cubic La5Rh3Ga2 (I213) was studied in r2SCAN meta-GGA, where its formation energy per atom equals -0.77 eV per atom. Within r2SCAN meta-GGA, orthorhombic Zr6NbRh5 (Immm) is found to have a formation energy per atom of -0.69 eV per atom. Within r2SCAN meta-GGA, tetragonal Zr2MnRu (P4/mmm) is found to have a formation energy per atom of -0.33 eV per atom. Within r2SCAN+U, orthorhombic iron(III) tellurite (Fe2(TeO3)3) (Pnma) is found to have a formation energy per atom of -1.35 eV per atom. hexagonal Sc3Mg3Pd2Pt (P-62m) was studied in r2SCAN meta-GGA, where its formation energy per atom equals -0.72 eV per atom. RbAg2ThCl8 (P-1) was studied in r2SCAN+rVV10, where its formation energy per atom equals -1.66 eV per atom. Within r2SCAN meta-GGA, tetragonal Li2BaZrF8 (I-4) is found to have a formation energy per atom of -3.80 eV per atom. Within r2SCAN+rVV10, cubic Fr4Br3Cl (Pm-3m) is found to have a formation energy per atom of -2.00 eV per atom. Within r2SCAN meta-GGA, monoclinic Ca3Pt2Sn4 (C2/m) is found to have a formation energy per atom of -0.80 eV per atom. Within r2SCAN meta-GGA, tetragonal La3MgPd12 (P4/mmm) is found to have a formation energy per atom of -0.72 eV per atom. Within r2SCAN+rVV10, C15H11CuN11 (P-1) is found to have a formation energy per atom of 0.13 eV per atom. Within r2SCAN meta-GGA, tetragonal CrFe7 (I4/mmm) is found to have a formation energy per atom of 0.03 eV per atom.